Calculated properties

| crystal | space group | case | method | remark | result |
|---|---|---|---|---|---|
| Gd2Co2Si3Ge3 | C2 | - | PBEsol+U | - | density of states within about 0.4 eV of the Fermi level 0.319 states/eV per atom; spin polarisation near the Fermi level 2.33 %; largest spin moment on one atom 6.895 μB |
| CdMgSn | P4/nmm | on the lattice of CdMnSn | r2SCAN+rVV10 | - | density of states within about 0.4 eV of the Fermi level 0.349 states/eV per atom; highest zone-centre vibration of the computed cell 290.7 cm⁻¹ |
| MgZn | Cmmm | - | r2SCAN | - | density of states within about 0.4 eV of the Fermi level 0.285 states/eV per atom; Drude plasma energy (mean over directions) 7.754 eV; resistivity times mean free path, ρλ (mean over directions) 9.752 10⁻¹⁶ Ω m² |
| Ca6InGaO2 | Fm-3m | - | SOGGA11 | - | density of states within about 0.4 eV of the Fermi level 0.562 states/eV per atom; highest zone-centre vibration of the computed cell 299.0 cm⁻¹ |
| V2S | P4/nmm | - | HSE06+D3(BJ) | - | density of states within about 0.4 eV of the Fermi level 0.379 states/eV per atom |
| ZrMoN2 | P312 | - | r2SCAN-L | - | density of states within about 0.4 eV of the Fermi level 0.342 states/eV per atom |
| CrAuSe4 | P2/m | - | LDA | - | density of states within about 0.4 eV of the Fermi level 0.282 states/eV per atom; largest spin moment on one atom 2.743 μB |
| Sc3Hf2AlRh6 | Immm | -3.6% biaxial strain in the (010) plane | v2-sregTM | - | density of states within about 0.4 eV of the Fermi level 0.488 states/eV per atom |
| 1T-NbS2 | P-3m1 | - | LDA | - | density of states within about 0.4 eV of the Fermi level 0.540 states/eV per atom |
| Sr2PdAl3 | P-6m2 | - | HSE06 | - | density of states within about 0.4 eV of the Fermi level 0.534 states/eV per atom; shear modulus (Hill average) 18.23 GPa; Young's modulus (Hill average) 47.98 GPa; elastic constant C11 85.13 GPa; elastic constant C12 44.52 GPa; elastic constant C13 37.01 GPa |
| TaNbMo | I4/mmm | - | vdW-DF2 | - | density of states within about 0.4 eV of the Fermi level 0.947 states/eV per atom |
| Y2Ni4Si2AsP | Amm2 | - | HSE06 | - | density of states within about 0.4 eV of the Fermi level 0.315 states/eV per atom; highest zone-centre vibration of the computed cell 384.6 cm⁻¹ |
| VNi | P2/m | - | LDA | doubtful: the cells may differ in a second way, such as a distortion that only some of them made, so their differences needn't come from the stated change | density of states within about 0.4 eV of the Fermi level 1.084 states/eV per atom |
| Ba2Au4AlGaGe2 | C222 | - | rev-vdW-DF2 | - | density of states within about 0.4 eV of the Fermi level 0.476 states/eV per atom; energy of mixing from BaAu2GaGe and BaAu2AlGe in the I-4m2 structure -1.720 meV/atom |
| Ir3Ge | I4/mcm | - | HISS | - | density of states within about 0.4 eV of the Fermi level 0.368 states/eV per atom; highest zone-centre vibration of the computed cell 300.6 cm⁻¹ |
| Ta2NiAl3 | P63/mmc | pressure: 20 GPa | LDA | - | density of states within about 0.4 eV of the Fermi level 0.388 states/eV per atom |
| 1T-WS2 | P-3m1 | - | LDA | - | density of states within about 0.4 eV of the Fermi level 0.415 states/eV per atom |
| Zr2HfNbSe8 | C2/m | +1% equibiaxial strain in (100) | rVV10 | - | density of states within about 0.4 eV of the Fermi level 0.379 states/eV per atom; energy relative to the unstrained cell 1.290 meV/atom; mean in-plane stress, positive in tension 0.808 GPa |
| Mn3PtAs | P-4m2 | - | PBEsol+SOC | - | density of states within about 0.4 eV of the Fermi level 0.792 states/eV per atom; largest spin moment on one atom 3.247 μB; largest orbital moment on one atom, in size 0.024 μB |
| PdTeI2 | P21/m | - | r2SCAN+rVV10 | - | density of states within about 0.4 eV of the Fermi level 0.186 states/eV per atom |
| Ca4TeSIBr | P2/m | - | HSE06 | - | density of states within about 0.4 eV of the Fermi level 0.427 states/eV per atom; shear modulus (Hill average) 17.86 GPa; Young's modulus (Hill average) 44.52 GPa; highest zone-centre vibration of the computed cell 260.8 cm⁻¹; energy of mixing from Ca4TeSI2 and Ca4TeSBr2 in the P2/m structure 18.33 meV/atom; Poisson's ratio (Hill average) 0.247 |
| Nb3Te | Pm-3n | - | LDA | - | density of states within about 0.4 eV of the Fermi level 0.527 states/eV per atom |
| ZrTiGe | P4/nmm | - | r2SCAN | - | density of states within about 0.4 eV of the Fermi level 0.771 states/eV per atom |
| Ta5V | P2/m | - | r2SCAN | - | density of states within about 0.4 eV of the Fermi level 1.359 states/eV per atom |